Computed values

Crystal  Space group  System  Theory  Remark  Result
B6P2AsSb3  P3m1  -1.6% biaxial strain in the (10-10) plane  PET-MAD-S 1.6 (machine-learned potential)  -  cell volume per atom 15 Å^3/atom
Ag2HgGeTe4  I-42m  on the lattice of Ag2HgSnTe4  PET-OMat-S (machine-learned potential)  -  minimum optical phonon frequency ω_min at the Γ point (imaginary modes negative) 27.98 1/cm
KB2AsO6  R-3, No. 148  -  DFT-HSE06  -  calculated E_g (direct) 5.976 eV
PdCoMn4V6  I4/mmm, No. 139  -  rMS-RPBEl  doubtful  calculated band-gap energy 0.0 eV
CsScO2  P63/mmc  on the lattice of CsLuO2  DFT-r2SCAN  without LO-TO splitting  maximum zone-center phonon frequency (no LO-TO splitting) 523 1/cm
MgHg6Te7  R3m  +0.8% uniaxial strain along [0001]  DFT-HSE06  -  calculated band-gap energy 0.2 eV
Al2GaAs3  C222, No. 21  with the lattice vectors of GaAl2P3  vdW-DF3-opt2  -  calculated E_g (direct) 1.289 eV
Au2RbKCs2P2  Pm, No. 6  -  DFT-PBEsol  -  bulk elastic modulus 21 GPa
AlAgAuY  Imm2, No. 44  -  DFT-r2SCAN  -  unit cell dimension a 4.793 Å; b 4.797 Å; cell length c 6.795 Å; crystal density 8.944 g/cm³; average nearest-neighbor distance ⟨d_NN⟩ 2.937 Å; mean Al–neighbor distance (8 nearest neighbors) 2.938 Å
MgCd2HgTe4  P-42m  at 4 GPa  r²SCAN+D3(BJ)  -  cell volume per atom 32 Å^3/atom
Zr3HfC  Pm-3m, No. 221  -  DFT (LDA)  -  density of states within about 0.2 eV of the Fermi energy 1.064 states/eV per atom; isotropic shear modulus μ (Hill approximation) 65.58 GPa; VRH Young's modulus 171.0 GPa; elastic constant C11 236.9 GPa; elastic constant C12 99.30 GPa; elastic constant C44 63.50 GPa
V2ZrScP2  I4mm, No. 107  -  DFT-r2SCAN  without LO-TO splitting  maximum zone-center phonon frequency (no LO-TO splitting) 374 1/cm